BiBr6HgRb (11-20) surface in P312, 14.6 Å film by DFT-r2SCAN → electron affinity 4.06 eV
GeHf2SiTi in Cm by DFT-r2SCAN → density of states within about 0.4 eV of the Fermi level 0.592 states/eV per atom, energy of mixing from Hf2TiSi2 and Hf2TiGe2 in the C2/m structure 1.388 meV/atom
Ti2PtAl3 in Cmmm, (100) surface, 9.5 Å film by DFT-HSE06 → computed band gap 0.00 eV
O6ScTaZr (100) surface in P42nm, 4.8 Å film by DFT-r2SCAN → surface energy 1.23 J/m²
AlPt3 (311) surface in Pm-3m, 4.7 Å film by HISS → work function 5.29 eV
I8Pd4SeTe3 in Cm by rev-vdW-DF2 → energy of formation -0.45 eV per atom
Ge3HfPd3Sc2 in Amm2 by DFT-PBEsol → bulk modulus 146 GPa
Ba2Bi2Ca2S in Fmmm by PBE0 → computed band gap 1.66 eV
Cl2IRbSn (110) surface in P-1, 18.4 Å film by sX-LDA → ionization potential 6.57 eV
VSnSe4 in C2/m, sheet, 1 layer by r2SCAN+D3(BJ) → density of states within about 0.2 eV of the Fermi level 0.329 states/eV per atom, spin polarisation near the Fermi level 68.48 %, largest spin moment on one atom 1.364 μB
LaBi3 in I4/mmm, (100) surface, 11.8 Å film by DFT (LDA) → density of states within about 0.2 eV of the Fermi level 0.621 states/eV per atom
Zr2AuAg in P4/mmm, (110) surface, 8.6 Å film by WC (remark: doubtful: it includes the strain energy of another functional's geometry) → surface energy 1.65 J/m²
Cu3PSe4 in Pmn21, Te substituting for P, 1 in 4 by r2SCAN+SOC (remark: doubtful: it includes the strain energy of another functional's geometry) → substitution energy 1.33 eV
Y3NiSn5 in P-62m, (10-10) surface, 13.3 Å film by DFT-PBEsol → work function 3.35 eV
Nb2Ti (110) surface in I4/mmm, 11.5 Å film by DFT-PBEsol → work function 4.62 eV
Ag2CaF8Ge in Cmmm, neutral native Ge interstitial (Ge_i), 24-atom cell by MS2 → computed widest gap near the Fermi level 1.874 eV, computed gap between filled and empty levels 0.405 eV